Simulation summary

Mg₂CdZn₂O₅ in #160 was studied in GGA-PBEsol, where its energy of formation equals -1.8 eV/atom.